Computed values

Formula & Space group & Case & Theory & Remark & Result \\
\hline
Y3Ru2In & P4/mmm & - & HSE12s+SOC & - & theoretical energy band gap 0.0 eV \\
NbO$_{5}$Ta & Pm & +0.8% biaxial strain in the (001) plane & DFT (LDA) & - & atomic volume 14 Å³/atom \\
Pb$_{4}$PtSe$_{2}$Te$_{3}$ & I4mm & - & PET-OMat-S (machine-learned potential) & without LO-TO splitting & top zone-centre optical mode 170 cm⁻¹ \\
Al$_{4}$GeSnTe$_{2}$ & I$\bar{4}$ & -1.2% uniaxial strain along [110] & hybrid DFT (HSE06) & - & c-axis lattice parameter 12.33 Å; density ρ 4.064 g/cm3; ⟨d$_{NN}$⟩ 2.553 Å; shortest Ge–neighbor distance in the first coordination shell 2.462 Å; longest Ge–neighbour distance in the first coordination sphere 2.468 Å; mean transverse normal strain 0.285 % \\
ordered In$_{0.6}$Al$_{0.4}$Sb & R3m & - & M08-SO & - & lowest photon energy hν with α ≥ 10 μm⁻¹ 2.922 eV; reflectance R at λ = 589 nm 29.52 %; refractive index at 589 nm 3.379; Im(ñ) at 589 nm 0.008; refractive index at 193 nm 1.741; Im(ñ) at 193 nm 2.961 \\
Cl$_{2}$Cu & - & 2D sheet, +1.2% uniaxial strain in its plane, at right angles to a shortest lattice vector & HSE03 & - & maximum local spin moment 0.618 μB \\
Sc$_{2}$Se$_{3}$ & Fddd & +3% uniaxial strain along [001], other dimensions held & BEEF-vdW & - & hole effective mass (harmonic mean over directions) 0.373 m₀; E(ε) − E(0) 5.823 meV/atom; axial stress under uniaxial loading (tensile positive) 2.511 GPa \\
CoPdO3 & R-3 & - & MACE-MPA-0 (machine-learned potential) & - & atomic volume 11 Å³/atom \\
AsBePRb$_{4}$ & R3m & - & r2SCAN+D3(BJ)-ATM & - & theoretical energy band gap 1.2 eV \\
ordered Cs$_{0.5}$Na$_{0.5}$Br & P4/nmm & - & DFT (PBEsol) & - & enthalpy of formation -1.8 eV per atom \\
O$_{9}$PbSr$_{3}$Ti$_{2}$ & P$\bar{3}$m1 & - & DFT (LDA) & doubtful: it includes the strain energy of another functional's geometry & enthalpy of formation -3.0 eV per atom \\
ordered Hg$_{0.4}$Zn$_{0.6}$Te & I$\bar{4}$m2 & -3% biaxial strain in the (001) plane & DFT (r2SCAN) & - & (001) out-of-plane strain 3.477 % \\
AgIrRu$_{4}$ & P3m1 & on the lattice of IrCo4Ag & MACE-MPA-0 (machine-learned potential) & - & single-crystal elastic constant C44 162.2 GPa; ν$_{VRH}$ 0.330; aggregate compressional wave velocity V$_{P}$ 7.295 km/s; transverse wave speed c$_{T}$ in a polycrystalline solid 3.675 km/s; Θ$_{D}$ (elastic) 523.6 K \\
Br$_{6}$Cs$_{2}$Ta & P$\bar{3}$m1 & - & DFT (LDA) & - & density of electronic states g(E) within roughly 0.2 eV on either side of the Fermi level 0.864 states/eV per atom \\
Hf$_{7}$N$_{4}$Ta & P3m1 & on the lattice of TaNb7N4 & rev-vdW-DF2 & - & density of electronic states g(E) within roughly 0.4 eV on either side of the Fermi level 0.546 states/eV per atom \\
LaPRu$_{2}$Si & I4mm & - & PBEsol+SOC & - & density of electronic states g(E) within roughly 0.2 eV on either side of the Fermi level 0.441 states/eV per atom \\
NbPd & P4/nmm & - & DFT (r2SCAN) & - & enthalpy of formation -0.3 eV per atom \\
Ag$_{2}$AlBiO$_{4}$ & P2/m & - & DFT (PBEsol) & - & total (electronic + ionic) dielectric constant 19 \\
Pt$_{7}$V & Fm$\bar{3}$m & - & DFT (r2SCAN) & - & theoretical energy band gap 0.0 eV \\
AuCl$_{3}$Mg & R$\bar{3}$ & - & MGGAC & - & CBM effective mass 0.59 m₀ \\
BiAsOS2 & P4/nmm & - & r2SCAN+D3(BJ) & - & density ρ 6.410 g/cm3; ⟨d$_{NN}$⟩ 2.339 Å; unit-cell edge length a 3.779 Å; c-axis lattice parameter 13.21 Å; mean distance between the As site and its first-shell neighbors 2.204 Å \\
AgPdPtZn & I4/mmm & - & DFT (PBEsol) & without LO-TO splitting & top zone-centre optical mode 223 cm⁻¹ \\
As$_{3}$FeLa$_{2}$Rh$_{4}$ & P$\bar{4}$m2 & - & hybrid DFT (HSE06) & - & density of electronic states g(E) within roughly 0.2 eV on either side of the Fermi level 0.326 states/eV per atom \\
iodide of Millon's base (Hg$_{2}$IN) & - & on the lattice of Hg2NBr & DFT (PBEsol) & - & CBM effective mass 0.24 m₀ \\
CuMoO$_{4}$-III & P$\bar{1}$ & +2% biaxial strain in the (001) plane, other dimensions held & DFT (PBEsol) & - & density of electronic states g(E) within roughly 0.4 eV on either side of the Fermi level 0.344 states/eV per atom; maximum local spin moment 0.000 μB \\
LaRu2GeSi & I4mm & +2.25% biaxial strain in the (001) plane & DFT (r2SCAN) & - & atomic volume 19 Å³/atom \\
IKNiO$_{6}$ & P312 & -1.2% uniaxial strain along [0001] & DFT (LDA) & - & theoretical energy band gap 1.3 eV \\
Cd$_{2}$PbSTe$_{2}$ & Imm2 & +1% biaxial strain in the (001) plane & hybrid DFT (HSE06) & - & longest Te–neighbour distance in the first coordination sphere 3.121 Å; (001) out-of-plane strain -1.454 % \\
BaCaPbSe$_{4}$Sr & P$\bar{1}$ & P-1 order & DFT (PBEsol) & doubtful: it relaxed to a cell whose proportions differ from the given one's by over 8% & atomic volume 30 Å³/atom \\
Ge$_{6}$PbSi$_{5}$ & P3m1 & at 0.5 GPa & DFT (PBEsol) & - & theoretical energy band gap 0.0 eV \\
CoGeMo & P6$_{3}$mc & at 6 GPa & DFT (r2SCAN) & - & density of electronic states g(E) within roughly 0.2 eV on either side of the Fermi level 0.960 states/eV per atom; enthalpy relative to the Pnma phase 89.95 meV/atom \\
KRbH$_{2}$I$_{4}$ & I422 & - & SCAN+rVV10 & - & theoretical minimum direct energy gap 4.236 eV \\